At the DFT-PBEsol level, the tetragonal Mg6AuGa(100) surface [I4/mmm] (12.3 Å thin film) shows a surface energy of 0.70 J/m².
According to optB88-vdW, the (101) surface of CuHfP2 [P4/nmm] (9.9 Å film) (remark: doubtful: it includes the strain energy of another functional's geometry) has a surface energy of 1.41 J/m².
At the DFT (LDA) level, the rutile germania(100) surface [P42/mnm] (6.6 Å thin film) (remark: doubtful: it includes the strain energy of another functional's geometry) shows a surface energy of 1.40 J/m².
At the r2SCAN+D3(BJ)-ATM level, the (010) surface of In5P4Sb [Cm] (8.5 Å film) shows a surface energy of 0.71 J/m².
According to SevenNet-0 (machine-learned potential), the monoclinic PtNi3Si4(001) surface [P21/m] (11.3 Å thin film) has a surface energy of 1.11 J/m².
At the DFT-HSE06 level, the cubic BaSrPt(110) surface [F-43m] (21.0 Å thin film) (remark: doubtful: it includes the strain energy of another functional's geometry) shows a surface energy of 0.40 J/m².
At the HISS level, the orthorhombic Au6Sn3Bi(010) surface [Cmc21] (10.8 Å thin film) (remark: doubtful: it includes the strain energy of another functional's geometry) shows a surface energy of 0.50 J/m².
At the PET-OMat-S (machine-learned potential) level, the orthorhombic Zr2CuGe4(001) surface [Cmcm] (5.6 Å thin film) shows a surface energy of 1.45 J/m².
According to PET-OMAD-S (machine-learned potential), the orthorhombic ordered Mg0.2Cd0.4Zn0.4S(100) surface [Imm2] (7.9 Å thin film) has a surface energy of 0.47 J/m².
According to rev-vdW-DF2, the orthorhombic Sr3Al2Sn2(100) surface [Immm] (6.7 Å thin film) (remark: doubtful: it includes the strain energy of another functional's geometry) has a surface energy of 0.89 J/m².
According to DFT-PBEsol, the monoclinic SrGeV2O8(110) surface [C2/m] (9.2 Å thin film) has a surface energy of 0.79 J/m².
At the DFT-r2SCAN level, the orthorhombic zirconium monogermanide(110) surface [Pnma] (3.4 Å thin film) shows a surface energy of 1.58 J/m².
According to PET-OMAD-S (machine-learned potential), the monoclinic MgHf5N6(010) surface [C2/m] (4.7 Å thin film) has a surface energy of 3.35 J/m².
At the r2SCAN+SOC level, the monoclinic LiTlHgTe2(001) surface [C2/m] (9.1 Å thin film) (remark: doubtful: it includes the strain energy of another functional's geometry) shows a surface energy of 0.13 J/m².
At the HSE03 level, the (001) surface of ZrNb2Mo2 [Cmcm] (4.7 Å film) (remark: doubtful: it includes the strain energy of another functional's geometry) shows a surface energy of 2.31 J/m².
At the SevenNet-0 (machine-learned potential) level, the (100) surface of Ca2CuO3 [Immm] (4.8 Å film) shows a surface energy of 1.50 J/m².
At the WC level, the (101) surface of Ti6CBi2 [I4/mmm] (4.8 Å film) (remark: doubtful: it includes the strain energy of another functional's geometry) shows a surface energy of 1.35 J/m².
At the DFT (LDA) level, the tetragonal Ca4YIn5(110) surface [P4/mmm] (5.4 Å thin film) (remark: doubtful: it includes the strain energy of another functional's geometry) shows a surface energy of 0.88 J/m².
At the HISS level, the (100) surface of Al5P3As2 [C2] (13.2 Å film) (remark: doubtful: it includes the strain energy of another functional's geometry) shows a surface energy of 1.73 J/m².
According to vdW-DF-cx, the (110) facet of lautite (CuAsS) (7.1 Å thin film) (remark: doubtful: it includes the strain energy of another functional's geometry) has a surface energy of 0.78 J/m².
At the DFT-r2SCAN level, the hexagonal YAuSi(11-20) surface [P63mc] (8.5 Å thin film) shows a surface energy of 1.48 J/m².
According to PET-MAD-S 1.6 (machine-learned potential), the tetragonal Pt2CuGa(100) surface [I4/mmm] (4.0 Å thin film) has a surface energy of 1.80 J/m².
According to HISS, the monoclinic Zr2PtGe(010) surface [P21/m] (7.8 Å thin film) (remark: doubtful: it includes the strain energy of another functional's geometry) has a surface energy of 1.99 J/m².
According to DFT-PBEsol, the (010) surface of Sr5AgO6 [C2/m] (15.8 Å film) has a surface energy of 1.03 J/m².
At the BLYP+D3 level, the orthorhombic Sr2HgAsSb(110) surface [Cmc21] (8.8 Å thin film) (remark: doubtful: it includes the strain energy of another functional's geometry) shows a surface energy of 0.97 J/m².
According to DFT-PBEsol, the hexagonal SrMgAl4(10-10) surface [P6/mmm] (12.0 Å thin film) has a surface energy of 1.10 J/m².
At the DFT-PBEsol level, the (001) surface of Pt2Pd2Sn [C2/m] (13.3 Å film) shows a surface energy of 2.06 J/m².
According to DFT-PBEsol, the hexagonal Cu5Al(10-10) surface [P-62m] (3.8 Å thin film) has a surface energy of 1.90 J/m².
At the DFT-PBEsol level, the (10-10) surface of Nb4V2Mo3 [P-3m1] (3.9 Å film) shows a surface energy of 2.94 J/m².
According to r2SCAN+SOC, the trigonal Ru5RhPt2(11-20) surface [P3m1] (6.8 Å thin film) (remark: doubtful: it includes the strain energy of another functional's geometry) has a surface energy of 3.01 J/m².
According to HISS, the tetragonal LaNi4In6(001) surface [I-42m] (9.5 Å thin film) (remark: doubtful: it includes the strain energy of another functional's geometry) has a surface energy of 1.39 J/m².
According to PET-OMat-S (machine-learned potential), the tetragonal Hf3MnIr2(110) surface [P4/mmm] (9.2 Å thin film) has a surface energy of 1.74 J/m².